Simulation summary

Compound, Space group, System, Theory, Theoretical E_g (direct) [eV]
TlCNS, Pbcm, "(010) surface, 16.7 Å film", r2SCAN, 2.686